crystal & space group & functional & calculated band-gap energy [eV] \\
\hline
SrLa$_2$S$_2$F$_4$ & #139 & DD-r²SCANH with spin-orbit coupling & 3.58 \\